Simulation summary

| compound | space group | system | method | remark | result |
|---|---|---|---|---|---|
| wurtzite GaN with Er on 50% of the cation sites | - | stress-free, one quasi-random Ga24Er24N48 cell | r2SCAN+rVV10 | not checked against measurements | squared thickness-mode coupling factor k_t² 20.3 % |
| reaction NiCp2* → Ni(Cp)* + (Cp)* on Ni/Si-terminated NiSi(111) | - | - | harmonic transition-state theory on optB88-vdW//rev-vdW-DF2 | the same calculation in rev-vdW-DF2 missed its lab check on barriers; the saddle has no imaginary mode on a rigid slab; the saddle is mainly another motion than the bond's breaking | log10 of the rate constant of the forward reaction in s⁻¹ at 200 °C -0.7; log10 of the rate constant of the forward reaction in s⁻¹ at 300 °C 1.7; log10 of the rate constant of the forward reaction in s⁻¹ at 400 °C 3.4; log10 of the reverse rate constant in s⁻¹ at 300 °C, per site at unit coverages -20.2; log10 γ at 300 °C, γ = reaction probability per gas-surface collision -1.0 |
| 4H-silicon carbide | P63mc | Al_Si–B_Si, 4H polytype, charge -1, Cs symmetry, local vibrational mode: the highest of 3 | r2SCAN | may lie within the host's longitudinal optical band | fractional contribution of the defect's boron atom to the kinetic energy of the mode 0.39; fractional contribution to the mode kinetic energy from a C neighbour 1.60 Å away from the B of the defect 0.27; fractional contribution to the mode kinetic energy from a C neighbour 1.66 Å away from the B of the defect 0.05; fractional contribution to the mode kinetic energy from a C neighbour 1.67 Å away from the B of the defect 0.05; inclination to the c axis of the motion of the boron atom in the defect 14 ° |
| CdF2(s) | Fm-3m | etch reaction CdF2(s) + CH4(g) → CdF(CH3)(g) + HF(g) | ωB97M-V//r2SCAN+rVV10 | only r2SCAN+rVV10 has a lab check's verdict | ΔE_overall per atom removed 3.64 eV |
| cobalt (Co) | P63/mmc | Zn_Co at an edge ⟨a⟩ dislocation with a prismatic glide plane, slip vector 1/3⟨11-20⟩, slip plane (1-100), dislocation line parallel to [0001], linear defect density 1 per 8.2 Å | RPBE | - | distance between Zn and its closest neighboring atom at the core 2.49 Å; net charge of Zn at the dislocation core from Löwdin population analysis 0.85 e; Hirshfeld μ(Zn), core site 0.08 μB; separation between the most favourable binding site and the centre of the dislocation core 1.4 Å; percentage excess in Voronoi volume at its preferred site in the pristine core 18.3 % |
| Al_5 cluster on a 1T-PtSe2 monolayer | - | adsorption only, no surface reaction | PBEsol | the same calculation in r2SCAN+rVV10 missed its lab check; rests on an intact structure that is metastable against reacting with the surface; the program warned about an electronic state; the flat form isn't level | energy of the heaped or upright form less the flat-lying form -0.04 eV |
| Mo(CH3C(CH2)(CH3)N)((CH3)3CN)(N(CH3)2)2 adsorbed on Mo(110) | - | - | rev-vdW-DF2 | some starts fell apart, so it may be short-lived | net atoms-in-molecules (AIM) charge of the adsorbate -2.16 e; adsorbate-induced work function change, one adsorbate per 1.75 nm² -1.30 eV; harmonic ν_max of the adsorbate 3071 cm⁻¹ |
| wurtzite aluminum nitride | P63mc | Ge_Al–N_i, ground-state structure at each charge state q | HSE06 | not checked against measurements | hydrostatic strain-induced shift in formation energy for charge state q = 0 at ΔV/V = -1.5% 212 meV; hydrostatic strain-induced shift in formation energy for charge state q = 0 at ΔV/V = +1.5% -205 meV; ΔE_form (-2% biaxial strain, (001) plane, q = 0) 489 meV; ΔE_form (+2% biaxial strain, (001) plane, q = 0) -529 meV; E_form(ε = -1%) − E_form(ε = 0), uniaxial σ ∥ [100], q = 0, lowest-energy orientation 5 meV; E_form(ε = +1%) − E_form(ε = 0), uniaxial σ ∥ [100], q = 0, lowest-energy orientation -142 meV |